First-principles data

GaN, complex of F incorporated on the N sublattice and Mn incorporated on the Ga sublattice, charge -1, spin 5/2, about C1 symmetry, nucleus: Ga with 3 N at 2.00 to 2.06 Å, 3.08 Å from the atom with the most spin by PBEsol on HSE06 geometries -> ⁶⁹Ga quadrupolar coupling constant CQ -17.9 MHz, ∫(ρ↑ − ρ↓) dV over the atom's Voronoi cell 0.019 electrons